Computed values

TiHfPb2O6 (space group R3m, #160) / MS2 / hole conductivity effective mass (directional harmonic mean): 0.590 m0
Cd2SSe (space group Pm, #6), -1.5% [100] uniaxial strain, lateral dimensions fixed / PBEsol / hole conductivity effective mass (directional harmonic mean): 0.237 m0 / energy relative to the unstrained structure: 1.832 meV per atom / stress along the uniaxial loading direction (positive for tension): -1.194 GPa
Hf2InCsO6 (space group P4/mmm, #123), external pressure of 9 GPa / PBEsol (remark: doubtful) / hole conductivity effective mass (directional harmonic mean): 2.128 m0
normal spinel magnesium thioindate / mBJ / hole conductivity effective mass (directional harmonic mean): 0.945 m0
tin monocarbide (space group P63mc, #186), +3% isotropic strain within the (0001) plane / r2SCAN / hole conductivity effective mass (directional harmonic mean): 0.165 m0 / average in-plane normal stress (+ tensile, − compressive): 8.944 GPa
Zn2Sn3O8 (space group C2/m), at 4.5 GPa / PBE+D3(BJ) (remark: doubtful) / hole conductivity effective mass (directional harmonic mean): 7.035 m0
Sn2GeSiO8 (space group C2, #5), +1.5% isotropic strain within the (100) plane / PBEsol (remark: doubtful) / hole conductivity effective mass (directional harmonic mean): 4.707 m0
GeSi2 (space group P-3m1), +2% biaxial strain in the (0001) plane, other dimensions held / PBEsol / hole conductivity effective mass (directional harmonic mean): 0.212 m0 / energy relative to the unstrained structure: 10.69 meV per atom / average in-plane normal stress (+ tensile, − compressive): 4.001 GPa
Al4P2AsSb (space group Pmm2, #25) / PBEsol / hole conductivity effective mass (directional harmonic mean): 0.357 m0
MoWS3Se (space group Cm, #8), -2% isotropic strain within the (100) plane / PBE+D3(BJ) / hole conductivity effective mass (directional harmonic mean): 0.873 m0 / energy relative to the unstrained structure: 13.18 meV per atom / average in-plane normal stress (+ tensile, − compressive): -5.933 GPa
Zn4MgS5 (space group R3m, #160), +3% isotropic strain within the (0001) plane / PBE+D3(BJ) / hole conductivity effective mass (directional harmonic mean): 0.480 m0
GaY2N3 (space group P3m1) / PBE / hole conductivity effective mass (directional harmonic mean): 2.334 m0
diindium trioxide (space group R-3, #148), sheared by +3.6% between the [0001] and [11-20] axes / PBEsol (remark: doubtful) / hole conductivity effective mass (directional harmonic mean): 1.879 m0
AlIn5P5As (space group P3m1, #156) / PBE+D4 / hole conductivity effective mass (directional harmonic mean): 0.160 m0
GeSiO4 (space group C2, #5), uniaxial [001] strain of +3% / r2SCAN (remark: doubtful) / hole conductivity effective mass (directional harmonic mean): 3.071 m0
SnGeSi2O8 (space group P1, #1) / r2SCAN (remark: doubtful) / hole conductivity effective mass (directional harmonic mean): 6.058 m0
TaBiCd2O6 (space group R-3, #148), -1% isotropic strain within the (0001) plane / LAK (remark: doubtful) / hole conductivity effective mass (directional harmonic mean): 0.725 m0
Ag7LiO4 (space group C2/m, #12) / mBJ / hole conductivity effective mass (directional harmonic mean): 0.690 m0
AgNaCl2 (space group R-3m, #166) / LAK (remark: doubtful) / hole conductivity effective mass (directional harmonic mean): 1.832 m0
InSc4B2N7 (space group Cm, #8), (001)-plane biaxial strain: +1%, cell clamped out of plane / PBE / hole conductivity effective mass (directional harmonic mean): 0.629 m0 / energy relative to the unstrained structure: 2.115 meV per atom / average in-plane normal stress (+ tensile, − compressive): 3.063 GPa
ReSr3H7 (space group P63/mmc, #194), +3% [0001] uniaxial strain, lateral dimensions fixed / AM05 / hole conductivity effective mass (directional harmonic mean): 2.329 m0
ScBN2 (space group Cm, #8) / PBE (remark: doubtful) / hole conductivity effective mass (directional harmonic mean): 0.841 m0
CuNa2Br3 (space group P-3m1, #164) / PBEsol / hole conductivity effective mass (directional harmonic mean): 1.866 m0
AlSc2YN4 (space group R3m, #160) / optB86b-vdW (remark: doubtful: the gap is so narrow that the bands may be inverted) / hole conductivity effective mass (directional harmonic mean): 0.410 m0